First-principles data

[HSE06 (partly with r²SCAN force constants) + T-matrix and Boltzmann transport] rhombohedral ZnInGaO4 (indium gallium zinc oxide) (space group R3m), Er_Zn defect, single-mode RTA at T = 300 K, ordered approximant, net defect charge +1 e, 1×10²⁶ defects/m³, e-ph scattering omitted (remark: the same calculation in r2SCAN missed its lab check on dopants that give free carriers; the defect's scattering is probably a little low; the real, disordered material conducts heat much less well): phonon frequency at 50% cumulative lattice thermal conductivity = 1.3 THz, MFP below which phonons contribute 50% of the lattice thermal conductivity = 190 nm
[HSE06-D3(BJ)//r²SCAN+rVV10 with a CCSD(T) cluster correction] otherwise H-saturated Si(110), reaction SiH2Cl2(g) → SiHCl2* + H* (dissociative adsorption; SiHCl2 goes to the Ge atom and H to the Si atom) at two bonded surface atoms (bare Si and bare Ge), surface cell area 1.25 nm² (remark: not checked against measurements): adsorption energy before reaction, E(adsorbed) − E(separated) = -0.43 eV, reaction energy ΔE, separated reactants → product = -2.26 eV
[r²SCAN + Boltzmann transport with a constant relaxation time] Nb7B6C3 (space group Cmmm), r2SCAN structure, axes a < c < b (remark: this method missed its lab check on Hall coefficients for a constant mean free path; so anisotropic that a polycrystal's value can lie far from the mean): ordinary Hall coefficient for B ∥ a and ωcτ ≪ 1 at 295 K (RH < 0 for electrons) = -9.56 ×10⁻¹⁰ m³/C, weak-field ordinary Hall coefficient at 295 K with the magnetic field along the b axis = -9.07 ×10⁻¹⁰ m³/C, 295 K low-field ordinary Hall coefficient (B along c, electrons negative, holes positive) = -5.57 ×10⁻¹⁰ m³/C, ordinary Hall effect (OHE) coefficient averaged over orientations at 295 K (weak field, negative for electrons) = -8.07 ×10⁻¹⁰ m³/C
[r²SCAN] Pca2₁ ZrO2 with 6.25% Si on the cation sites, (111) epitaxial film, biaxial strain of -1%, alloy modelled by one Zr30Si2O64 SQS, spatially uniform switching by oxygen transit through the metal planes, via Pbcm (remark: not checked against measurements): energy barrier for polarization reversal = 162.2 meV per formula unit, energy of the switched state referenced to the as-built state, dopants staying on the same sites = -0.9 meV per formula unit, Ps along c (ΔP/2) = 81.2 μC/cm2